Simulation summary

Calculations on Au at the Σ11 (332)[1-10] STGB in bcc Mo (segregation site: most open Mo, boundary area per solute atom = 0.93 nm²) with DFT-r2SCAN (remark: this method missed its lab check) yield a segregation energy from a substitutional site in bulk Mo (negative if bound) of -0.97 eV.